## HfSn2S3Se3, atomically thin sheet
DFT (PBEsol) results
mixing enthalpy ΔH_mix with respect to SnSSe and HfSSe in the same 2D structure: 20.70 meV/atom